Calculated properties

Li5MgSbTe2 [Imm2]
functional: HSE06
calculated E_gap: 2.3 eV